Calculated properties

| Compound | Space group | Theory | E_f [eV/atom] |
|---|---|---|---|
| C11H9F2NO3 | P21 | r2SCAN+rVV10 | -0.43 |
| Ca3Sn2N2 | I4/mmm | DFT (r2SCAN) | -0.81 |